Formula, Symmetry, Functional, Mean Bader charge (C) [e], Mean Bader charge (H) [e], Mean Bader charge (O) [e], Mean Bader charge (N) [e]
C6H14N4O2, "C2/c, #15", r²SCAN+rVV10, 0.81, 0.22, -1.30, -1.32